* zinc-blende InP, phosphorus vacancy adjacent to a substitutional magnesium impurity at the indium site (VP–MgIn), charge +1, spin 1/2, about C3v symmetry, nucleus: In with 3 P at 2.52 Å, with the most spin, mean of 3 alike: PBEsol on HSE06 geometries (remark: this charge is never the stable one; the isotropic part lacks core polarization) isotropic part of the ¹¹⁵In hyperfine interaction 192 MHz, ¹¹⁵In dipolar hyperfine coupling T (A∥ = A_iso + 2T) 48.6 MHz
* bixbyite In2O3 (Ia-3), Ti on In's site next to interstitial O, charge +2, spin 1/2, on the In site with 6 O at a mean 2.19 Å, about C1 symmetry, nucleus: In with 6 O at 2.13 to 2.24 Å, 4.94 Å from the atom with the most spin: r2SCAN on HSE06 geometries (remark: the isotropic part lacks core polarization) isotropic part of the ¹¹⁵In hyperfine interaction -11.6 MHz, ¹¹⁵In dipolar hyperfine coupling T (A∥ = A_iso + 2T) 0.68 MHz